Formula  Symmetry  Functional  Worst-axis ρ0λ [×10⁻¹⁶ Ω m²]
Mn2ZnN  Cmcm  DFT (r2SCAN)  51.4
Ca2Ir3AuGa4  P-4m2  DFT (r2SCAN)  23.6
Rh-Zn-Sn compound Rh5Zn2Sn  #139  DFT (r2SCAN)  16.1
Hf-Ag-Au compound HfAgAu2  #59  DFT (r2SCAN)  17.6
lanthanum gold silicide (La8Au2Si)  #12  DFT (r2SCAN)  30.2
calcium copper tin phosphide (Ca3Cu2Sn2P4)  #164  r2SCAN+rVV10  753
ThCr2Si2-type LaCo2Si2  -  DFT (r2SCAN)  18.3
palladium platinum boride (Pd2PtB)  #59  DFT (r2SCAN)  14.9
Ba2Au6SiBi  #166  DFT (r2SCAN)  49.8
lanthanum copper aluminum silicide (La2CuAl6Si4)  #166  DFT (r2SCAN)  102
dysprosium ruthenium germanide (Dy2Ru3Ge5)  #72  DFT (r2SCAN)  219
Fe-Rh-In compound Fe4Rh5In  #123  DFT (r2SCAN)  460
Ba-Pd-Au compound Ba4PdAu  #123  DFT (r2SCAN)  29.5
Y-Ni-Au-Al compound Y2NiAuAl6  #99  DFT (r2SCAN)  17.9
YRu2Ge2B  #123  DFT (r2SCAN)  18.8
V-Mo-Re compound V5Mo4Re  #123  DFT (r2SCAN)  9.99